First-principles data

When Co(cyclo[C(CHCH3)CHCHCHCH])* → Co* + cyclo[C(CHCH3)CHCHCHCH]* on Si-terminated CoSi2(111) is calculated with rev-vdW-DF2 (remark: this method missed its lab check; the program warned about an electronic state), the ETS − EIS, with the adsorbed reactant as initial state is 1.37 eV. We ran optB88-vdW//rev-vdW-DF2 on AlF/Ir(211) (A = 1.09 nm²) (remark: not checked against measurements; lies above a mixture of thinner and denser layers in rev-vdW-DF2) and found that its average binding energy per adsorbate at 3.7 per nm², with negative meaning bound is -3.92 eV, its average binding energy per adsorbate at 7.3 per nm², with negative meaning bound is -3.88 eV and its average binding energy per adsorbate at 9.1 per nm², with negative meaning bound is -3.80 eV. When a shorted capacitor of polar (Pca21) Hf0.5Zr0.5O2 (001) between W(110) electrodes (8 cation planes thick, ordered alloy, bcc W strained to fit the film, abrupt single-domain model, polarization counted from cubic fluorite, with 1/6 O removed for each outermost cation at its top interface, polarized toward the top interface) is calculated with TASK on r2SCAN+rVV10 geometries (remark: not checked against measurements), the out-of-plane electric field in the film (negative when opposite to the polarization) is 1.0 MV/cm. When wurtzite-type AlN with scandium substituted on 33.3% of the cation sites ((0001) epitaxial film, biaxial strain of -3%, alloy modelled by one Al32Sc16N48 SQS, spatially uniform P reversal passing through hexagonal BN-like layers) is calculated with DFT (LDA), the Ps = ΔP/2 along the c axis is 129.6 μC/cm². When the gas-phase reaction PMe2Br → PMe2 + Br is calculated with r2SCAN-D4//PBE0-D3(BJ), the ΔH_diss(298 K) of the bond is 288.2 kJ mol⁻¹. We ran r2SCAN+rVV10 on lutetium substituting for gallium at the 180-degree domain wall on (10-10) in wurtzite GaN (IDB* boundary (zigzag), defect carrying charge 0, sheet density of one defect per 99 Å², wall translated with a flat profile) (remark: not checked against measurements) and found that its migration barrier for the domain-wall step through the defect, easier direction is 3.352 eV, its activation energy of the single wall step that crosses the defect, taken in the harder direction is 3.501 eV, its overall activation energy for the domain wall to cross the defect, easier direction is 3.535 eV, its overall DW propagation barrier across the defect site (harder direction) is 3.555 eV and its domain-wall propagation barrier in the absence of the defect, at equal wall area is 3.439 eV. We ran PBEsol ΔSCF on r2SCAN+rVV10 geometries on a Cl atom (bonded to Si of the surface) of reacted HfCl4 (split into Cl3Hf (on O) and Cl (on Si)) on dried a-SiO2 slab with a free OH coverage of 1.4 nm⁻² and strained Si exposed at the surface (adsorbate coverage of 0.69 per nm²) (remark: its lab check passed, but had no case like this; one small patch, and a learned potential made the glass; the surface is metastable, as it has a lower form; other products may be lower) and found that its Cl 2p3/2 core-level binding energy (CLBE, from the surface's pre-adsorption vacuum level, aligned to one measured peak) is 205.96 eV. When N occupying the oxygen site in amorphous 2:1:3 In-Ga-Zn oxide (charge +1, as N bonded to an O, with O bonded to In at 2.18 Å, In at 2.41 Å, Zn at 2.49 Å, and N bonded to Zn at 1.98 Å, In at 2.22 Å, In at 2.23 Å) is calculated with DFT (r2SCAN) (remark: a learned potential made the glass), the d(O–N) is 1.524 Å, the highest harmonic wavenumber of the defect with the host atoms frozen is 736 cm^-1, the AIM charge q(O) of that atom is -0.89 e and the AIM charge q(N) of that atom is -0.85 e. We ran r2SCAN+rVV10 on the etch step (*Si)2(*SiCl)SiCl + MeOH(g) → (*Si)2(*SiCl)Si(OCH3) + HCl(g) (MeOH replacing Cl) on Si(100)-(2×1), with one Cl on each dimer atom (1.18 nm² cell) and found that its Si-O distance at the transition state (a bond that the reaction forms) is 1.86 Å, its Cl-H distance at the transition state (a bond that the reaction forms) is 2.00 Å, its oxygen–hydrogen separation in the transition state for the bond that breaks is 1.00 Å and its silicon–chlorine separation in the transition state for the bond that breaks is 2.58 Å. We ran r2SCAN+rVV10 on WF6 adsorbed on a free monolayer of WS2 (coverage 0.72 per nm², intact) and found that its shortest nonbonded W···S distance between adsorbate W and surface S is 4.30 Å and its largest adsorption-induced change in W-F bond length is 0.002 Å. When tantalum-doped SnO2 (P42/mnm) with [Ta_Sn] = 5.7×10²⁰ cm⁻³ (2.08% of that sublattice) (periodically repeated neutral dopants, lattice constants fixed at the undoped r2SCAN values, no SOC) is calculated with LAK on r2SCAN geometries (remark: the same calculation in HSE06 missed its lab check), the computed change in the gap between the host-like VBM and CBM on doping is 0.049 eV. We ran RPBE on F at the Σ7 [-111] symmetric tilt boundary with a (321) boundary plane in bcc Mo (solute coverage of one atom per 0.93 nm²) (remark: only its sign in r2SCAN was checked against measurements) and found that its Δ(2γ_int) per solute atom in the Rice-Wang model, solute at its most stable site on either fracture surface (negative = embrittling) is -3.43 eV. When [Zn(NO3)(H2O)5]+ in water (octahedral, singlet, ligand bound by 1 O; ligand, in any protonation state: nitrate) is calculated with B3LYP-D4/C-PCM with no outer waters, the max. harmonic vib. freq. is 3825 cm^-1. We ran DFT-PBEsol on a rutile cell of 16 TiO2 formula units with 2 Ti replaced with Al and 1 O atom removed (lowest-energy configuration found, (101) film under +1% biaxial strain, space group P1, ideal rutile axes) (remark: the same calculation in PBEsol on the r2SCAN+rVV10 structure missed its lab check; the rutile cell can't hold a distortion that may lower it; for one orientation of the dopants) and found that its clamped-ion permittivity ε∞,a is 6.06, its clamped-ion permittivity along the b axis is 6.08 and its optical dielectric constant along the c axis is 7.45. When interstitial Fe in C in Fd-3m (charge -1, 1 unpaired electron) is calculated with HSE06 (partly with r2SCAN force constants) + T-matrix (remark: not checked against measurements; leaves out scattering by the defect's spin or reorientation; rough, as its spin state depends on the k-points), the resonance frequency for phonon scattering is 4.1 THz. We ran hybrid DFT (HSE06) on tellurium atom replacing sulfur in a free-standing GaS monolayer (remark: not checked against measurements) and found that its formation enthalpy of the neutral defect relative to solid Te and α-S is 0.84 eV.